compound  system  method  remark  result
amorphous Ga-Zn-O with Ga:Zn = 2:1  O atom (bonded to 1 Ga and 2 Zn at 1.81 to 2.02 Å), defect-free quenched configuration #4  r2SCAN with semicore states  such values missed their lab check; a learned potential made the glass  NQCC C_Q for ¹⁷O 5.28 MHz
amorphous In-Ga-Zn oxide (In:Ga:Zn = 4:1:1)  O atom (neighbours In at 2.07 Å (which has 5 O), In at 2.14 Å (4 O), In at 2.20 Å (6 O); 2.36 Å from the defect) at an O vacancy (charge +2; the missing O was bonded to 4 In; nearest metals In at 2.2 Å, In at 2.5 Å, In at 2.5 Å, In at 2.6 Å and In at 3.1 Å)  HSE06 on r2SCAN geometries  such values missed their lab check; a learned potential made the glass  NQCC C_Q for ¹⁷O 3.82 MHz; η_Q 0.58
amorphous Ga-Zn-O with Ga:Zn = 5:1  O atom (bonded to 3 Ga; 3.59 Å from the defect) at an O vacancy holding two H (charge +2; as one H on metal and a hydroxyl; the missing O was bonded to 3 Ga; nearest metals Ga at 1.9 Å, Ga at 2.0 Å, Ga at 2.1 Å, Zn at 3.0 Å and Ga at 3.1 Å)  LAK on r2SCAN geometries  such values missed their lab check; a learned potential made the glass  NQCC C_Q for ¹⁷O 5.15 MHz
amorphous In-Ga-O with In:Ga = 1:2  O atom (bonded to 2 In and 1 Ga; 3.10 Å from the defect) (the higher in coupling of 2 such) at an O vacancy holding one H (charge -1; as H on metal; the missing O was bonded to 1 In and 2 Ga; nearest metals Ga at 1.8 Å, In at 2.1 Å, Ga at 2.4 Å, In at 3.0 Å and Ga at 3.6 Å)  r2SCAN meta-GGA  such values missed their lab check; a learned potential made the glass; it may ionize in a larger cell; metals trap two of the electrons, and in HSE06 such forms are almost never as stable as charge +1  NQCC C_Q for ¹⁷O 5.22 MHz; η_Q 0.71
amorphous Ga2O3  O atom (bonded to 3 Ga; 3.18 Å from the defect) at an O vacancy (charge 0; the missing O was bonded to 3 Ga; nearest metals Ga at 1.5 Å, Ga at 1.6 Å, Ga at 2.1 Å, Ga at 3.2 Å and Ga at 3.4 Å)  LAK on r2SCAN geometries  such values missed their lab check; a learned potential made the glass  NQCC C_Q for ¹⁷O 6.44 MHz
amorphous Ga-Zn-O with Ga:Zn = 1:2  O atom (bonded to 1 Ga and 3 Zn; 3.42 Å from the defect) at an O vacancy holding one H (charge +1; as H on metal; the missing O was bonded to 1 Ga and 2 Zn; nearest metals Ga at 1.7 Å, Zn at 1.9 Å, Zn at 3.3 Å, Zn at 3.3 Å and Ga at 3.3 Å)  r2SCAN meta-GGA  such values missed their lab check; a learned potential made the glass  NQCC C_Q for ¹⁷O 3.67 MHz; η_Q 0.35
amorphous In-Ga oxide (In:Ga = 1:5)  O atom (bonded to 3 Ga at 1.88 to 1.96 Å), defect-free, quenched sample 6  LAK on r2SCAN geometries  such values missed their lab check; a learned potential made the glass  NQCC C_Q for ¹⁷O 5.28 MHz
amorphous indium gallium zinc oxide with an atomic ratio of In:Ga:Zn = 1:4:1  O atom (bonded to 2 Ga and 1 Zn at 1.83 to 1.97 Å), defect-free quenched configuration #4  LAK on r2SCAN geometries  such values missed their lab check; a learned potential made the glass  NQCC C_Q for ¹⁷O 3.49 MHz
amorphous Ga-Zn-O with Ga:Zn = 1:5  O atom (bonded to 4 Zn; 2.65 Å from the defect) at interstitial H (charge +1; as a hydroxyl; nearest metals Zn at 2.4 Å, Zn at 2.5 Å, Zn at 2.5 Å, Zn at 2.6 Å and Zn at 2.8 Å)  LAK on r2SCAN geometries  such values missed their lab check; a learned potential made the glass; includes a lasting rearrangement of the glass; the sign means little, as η is near 1  NQCC C_Q for ¹⁷O -1.66 MHz
a-InGaZnO4 (low density, 5.24 g/cc)  O atom (bonded to 1 In and 2 Ga; 3.00 Å from the defect) at an O vacancy holding one H (charge -1; as H on metal; the missing O was bonded to 1 In, 1 Ga and 1 Zn; nearest metals Ga at 1.5 Å, Zn at 1.7 Å, In at 2.3 Å, Zn at 3.0 Å and Zn at 3.3 Å)  LAK on r2SCAN geometries  such values missed their lab check; a learned potential made the glass; it may ionize in a larger cell; metals trap two of the electrons, and in HSE06 such forms are almost never as stable as charge +1  NQCC C_Q for ¹⁷O 4.71 MHz
amorphous indium gallium zinc oxide with an atomic ratio of In:Ga:Zn = 1:1:4  O atom (bonded to 1 In, 1 Ga and 2 Zn at 1.98 to 2.22 Å), defect-free quenched configuration #6  LAK on r2SCAN geometries  such values missed their lab check; a learned potential made the glass  NQCC C_Q for ¹⁷O 1.60 MHz
amorphous indium gallium zinc oxide with an atomic ratio of In:Ga:Zn = 3:2:1  O atom (neighbours Ga at 1.82 Å (which has 4 O), Ga at 1.89 Å (4 O), In at 2.08 Å (5 O); 3.35 Å from the defect) at an O vacancy holding one H (charge +1; as H on metal; the missing O was bonded to 1 In and 2 Ga; nearest metals Ga at 1.7 Å, Ga at 2.1 Å, In at 2.5 Å, Ga at 3.0 Å and Zn at 3.6 Å)  r2SCAN meta-GGA  such values missed their lab check; a learned potential made the glass  NQCC C_Q for ¹⁷O 5.29 MHz; η_Q 0.06
amorphous In-Zn-O with In:Zn = 5:1  O atom (bonded to 3 In at 2.05 to 2.16 Å), defect-free quenched configuration #5  LAK on r2SCAN geometries  such values missed their lab check; a learned potential made the glass  NQCC C_Q for ¹⁷O 3.51 MHz
amorphous In-Ga-Zn oxide (In:Ga:Zn = 2:3:1)  O atom (bonded to 3 Ga; 3.36 Å from the defect) at interstitial H (charge +1; as a hydroxyl; nearest metals Ga at 2.3 Å, Ga at 2.5 Å, Ga at 2.5 Å, Ga at 2.9 Å and Zn at 3.0 Å)  r2SCAN meta-GGA  such values missed their lab check; a learned potential made the glass; includes a lasting rearrangement of the glass  NQCC C_Q for ¹⁷O 4.27 MHz; η_Q 0.72
amorphous indium gallium zinc oxide with an atomic ratio of In:Ga:Zn = 2:1:2  O atom (bonded to 1 In and 2 Ga; 3.81 Å from the defect) at interstitial H (charge +1; as a hydroxyl; nearest metals Ga at 2.5 Å, Ga at 2.5 Å, Zn at 2.6 Å, In at 2.7 Å and In at 2.7 Å)  HSE06 on r2SCAN geometries  such values missed their lab check; a learned potential made the glass; includes a lasting rearrangement of the glass  NQCC C_Q for ¹⁷O 4.82 MHz
amorphous indium gallium zinc oxide with an atomic ratio of In:Ga:Zn = 1:1:2  O atom (bonded to 1 In, 1 Ga and 1 Zn; 3.05 Å from the defect) at an O vacancy holding one H (charge +1; as H on metal; the missing O was bonded to 1 Ga and 3 Zn; nearest metals Zn at 1.8 Å, Zn at 1.8 Å, Zn at 2.2 Å, Ga at 2.7 Å and Zn at 3.3 Å)  LAK on r2SCAN geometries  such values missed their lab check; a learned potential made the glass  NQCC C_Q for ¹⁷O 3.68 MHz
amorphous In-Ga oxide (In:Ga = 3:1)  O atom (bonded to 3 In; to 3 In and 1 Ga without the defect; 2.69 Å from the defect) at interstitial H (charge -1; as a hydroxyl; nearest metals Ga at 2.3 Å, In at 2.4 Å, Ga at 2.6 Å, In at 2.6 Å and In at 3.4 Å)  LAK on r2SCAN geometries  such values missed their lab check; a learned potential made the glass; it may ionize in a larger cell; metals trap two of the electrons, and in HSE06 such forms are almost never as stable as charge +1  NQCC C_Q for ¹⁷O 5.60 MHz
amorphous indium gallium zinc oxide with an atomic ratio of In:Ga:Zn = 5:1:6  O atom (bonded to 1 In and 3 Zn; 3.43 Å from the defect) at an O vacancy (charge +2; the missing O was bonded to 4 Zn; nearest metals Zn at 2.0 Å, Zn at 2.1 Å, Zn at 2.1 Å, Zn at 2.3 Å and Ga at 3.3 Å)  LAK on r2SCAN geometries  such values missed their lab check; a learned potential made the glass; the sign means little, as η is near 1  NQCC C_Q for ¹⁷O 1.58 MHz
amorphous In-Zn oxide (In:Zn = 1:3)  O atom (bonded to 2 In and 2 Zn; 3.21 Å from the defect) at interstitial H (charge -1; as a hydroxyl; nearest metals Zn at 2.4 Å, Zn at 2.4 Å, Zn at 2.7 Å, Zn at 2.8 Å and Zn at 2.9 Å)  r2SCAN meta-GGA  such values missed their lab check; a learned potential made the glass; it may ionize in a larger cell; metals trap two of the electrons, and in HSE06 such forms are almost never as stable as charge +1; includes a lasting rearrangement of the glass  NQCC C_Q for ¹⁷O -2.12 MHz; η_Q 0.22
amorphous In-Zn-O with In:Zn = 1:5  O atom (neighbours Zn at 1.95 Å (which has 4 O), Zn at 1.96 Å (4 O), Zn at 2.17 Å (5 O), In at 2.18 Å (6 O); 3.18 Å from the defect) at an O vacancy holding one H (charge +1; as H on metal; the missing O was bonded to 4 Zn; nearest metals Zn at 1.9 Å, Zn at 2.0 Å, Zn at 2.1 Å, Zn at 3.1 Å and Zn at 3.1 Å)  LAK on r2SCAN geometries  such values missed their lab check; a learned potential made the glass  NQCC C_Q for ¹⁷O 5.19 MHz; η_Q 0.32
amorphous In-Ga oxide (In:Ga = 1:1)  O atom (bonded to 4 Ga; 3.18 Å from the defect) at an O vacancy (charge +2; the missing O was bonded to 1 In and 2 Ga; nearest metals In at 2.4 Å, Ga at 2.9 Å, In at 3.3 Å, Ga at 3.4 Å and Ga at 3.5 Å)  LAK on r2SCAN geometries  such values missed their lab check; a learned potential made the glass; includes a lasting rearrangement of the glass  NQCC C_Q for ¹⁷O -3.65 MHz
amorphous Ga-Zn oxide (Ga:Zn = 1:1)  O atom (bonded to 2 Ga and 1 Zn at 1.84 to 1.92 Å), defect-free, quenched sample 8  r2SCAN with semicore states  such values missed their lab check; a learned potential made the glass  NQCC C_Q for ¹⁷O 5.76 MHz
amorphous indium gallium zinc oxide with an atomic ratio of In:Ga:Zn = 1:3:6  O atom (bonded to 1 In, 2 Ga and 1 Zn; 2.58 Å from the defect) at an O vacancy (charge 0; the missing O was bonded to 1 Ga and 3 Zn; nearest metals Zn at 1.7 Å, Zn at 1.7 Å, Zn at 1.9 Å, Ga at 2.1 Å and Ga at 3.3 Å)  r2SCAN meta-GGA  such values missed their lab check; a learned potential made the glass  NQCC C_Q for ¹⁷O 4.70 MHz; η_Q 0.49
amorphous In-Zn oxide (In:Zn = 1:2)  O atom (bonded to 2 In and 1 Zn; to 3 In and 1 Zn without the defect; 3.14 Å from the defect) at an O vacancy holding one H (charge -1; as H on metal; the missing O was bonded to 3 Zn; nearest metals Zn at 1.7 Å, Zn at 1.7 Å, Zn at 2.8 Å, Zn at 3.1 Å and In at 3.1 Å)  r2SCAN meta-GGA  such values missed their lab check; a learned potential made the glass; it may ionize in a larger cell; metals trap two of the electrons, and in HSE06 such forms are almost never as stable as charge +1; includes a lasting rearrangement of the glass  NQCC C_Q for ¹⁷O 4.25 MHz; η_Q 0.33
amorphous In-Ga-O with In:Ga = 2:1  O atom (neighbours In at 2.11 Å (which has 6 O), In at 2.18 Å (4 O), In at 2.24 Å (5 O), In at 2.52 Å (7 O); 3.46 Å from the defect) at an O vacancy holding one H (charge -1; as H on metal; the missing O was bonded to 2 In and 2 Ga; nearest metals In at 1.6 Å, In at 2.0 Å, Ga at 2.2 Å, Ga at 3.0 Å and Ga at 3.3 Å)  r2SCAN meta-GGA  such values missed their lab check; a learned potential made the glass; it may ionize in a larger cell; metals trap two of the electrons, and in HSE06 such forms are almost never as stable as charge +1; includes a lasting rearrangement of the glass  NQCC C_Q for ¹⁷O 1.80 MHz; η_Q 0.85
amorphous In-Ga-Zn oxide (In:Ga:Zn = 2:1:3)  O atom (bonded to 2 In and 2 Zn; 3.60 Å from the defect) at an O vacancy (charge +2; the missing O was bonded to 3 In and 1 Zn; nearest metals Zn at 2.1 Å, In at 2.2 Å, In at 2.4 Å, In at 2.6 Å and In at 3.5 Å)  LAK on r2SCAN geometries  such values missed their lab check; a learned potential made the glass; includes a lasting rearrangement of the glass; the sign means little, as η is near 1  NQCC C_Q for ¹⁷O -2.49 MHz
amorphous In-Zn-O with In:Zn = 1:1  O atom (bonded to 3 In at 2.02 to 2.32 Å), defect-free quenched configuration #5  r2SCAN with semicore states  such values missed their lab check; a learned potential made the glass  NQCC C_Q for ¹⁷O 5.99 MHz
amorphous In-Ga-Zn oxide (In:Ga:Zn = 3:1:2)  O atom (bonded to 1 Ga and 3 Zn; to 1 Ga and 2 Zn without the defect; 2.88 Å from the defect) at an O vacancy with one H 2.8 Å away (charge -1; as H on metal; the missing O was bonded to 2 In, 1 Ga and 1 Zn; the metals nearest to the vacant site are In at 1.5 Å, In at 2.1 Å, Zn at 2.2 Å, Ga at 2.2 Å and Ga at 3.4 Å)  HSE06 on r2SCAN geometries  such values missed their lab check; a learned potential made the glass; metals trap two of the electrons, and in HSE06 such forms are almost never as stable as charge +1  NQCC C_Q for ¹⁷O -3.76 MHz
amorphous In-Ga-Zn oxide (In:Ga:Zn = 3:1:1)  O atom (bonded to 1 In and 2 Ga; 3.97 Å from the defect) at an O vacancy holding two H (charge 0; as two H on metals; the missing O was bonded to 4 In; nearest metals In at 2.1 Å, In at 2.2 Å, In at 2.4 Å, In at 2.6 Å and In at 3.8 Å)  HSE06 on r2SCAN geometries  such values missed their lab check; a learned potential made the glass; the structure isn't a minimum in HSE06  NQCC C_Q for ¹⁷O 4.75 MHz